Computed values

compound, space group, case, method, remark, result
La₂N₂O₃Sc₂, Cm, -, HSE06, -, atomic volume 15.8 Å3/atom
Li₅NbO₅, C2/c, "neutral Li-on-Nb antisite defect (Li_Nb), 44-site supercell", DD-RSH-CAM, doubtful, theoretical largest energy gap near the Fermi level 3.947 eV
Ge₂IrMn₂Sc₃Sn, Amm2, -, PBEsol, -, "average DOS within approximately ±0.4 eV of the Fermi level 0.724 states/eV per atom; electron spin polarization in an energy window around E_F -31.85 %; largest atomic spin magnetic moment 2.597 μ_B; E_mix (ref. Sc₃Mn₂IrGe₃ and Sc₃Mn₂IrSn₃, both Amm2) 32.17 meV atom⁻¹"
AlCuMg₃PtY₃, P3, "neutral Pt-on-Mg antisite defect (Pt_Mg), 27-atom supercell, referenced to the pure elements", PBEsol, -, formation energy E_f -1.22 eV